Calculated properties

Formula & Symmetry & Method & Remark & Alloy formation enthalpy from the Fm$\bar{3}$m parent compounds SrSe and PbSe [meV per atom] \\
\hline
SrPb$_3$Se$_4$ & Pm$\bar{3}$m & DFT-PBE & doubtful & -1.844 \\